one O2 molecule on free-standing monolayer h-BN with a six-atom hole (one ring) whose 6 rim atoms each carry one H; transition-state theory on RPBE-D3(0) on r2SCAN+rVV10 geometries (remark: not checked against measurements; the molecule can also react with the sheet; rough, by a factor of ten or more; no tunnelling); log₁₀ of the per-pore translocation rate in s⁻¹ from gas at 25 °C and 1 bar -10.2; log₁₀ of the per-pore translocation rate in s⁻¹ from gas at 400 °C and 1 bar -1.5
single H2S molecule on suspended graphene with a one-ring hexavacancy whose 6 edge carbons are substituted by nitrogen; transition-state theory on HSE06-D3(BJ) on r2SCAN+rVV10 geometries (remark: not checked against measurements; assumes that the spin changes freely; the molecule can also react with the sheet; rough, by a factor of ten or more; no tunnelling); log₁₀ of the per-pore translocation rate in s⁻¹ from gas at 25 °C and 1 bar -13.5; log₁₀ of the per-pore translocation rate in s⁻¹ from gas at 400 °C and 1 bar -3.2